DFT results

- Fe5RhPt4 (space group Pmmm): r²SCAN net magnetic moment μ 0.0 μB per atom